DFT results

compound  space group  theory  calculated band gap [eV]  observed
Ca₂Al₂SiO₇  P4̄2₁m  HSE06  6.09  optical gap 5.74 eV (tetragonal, powder, host absorption edge, undoped, diffuse reflectance)